With PET-MAD-S 1.6 (machine-learned potential), we obtain for KIF6 (space group R-3) a formation energy of -2.1 eV/atom.
With r2SCAN meta-GGA, we obtain for Ba5Sb2OSe (space group No. 123) a formation energy of -1.9 eV/atom.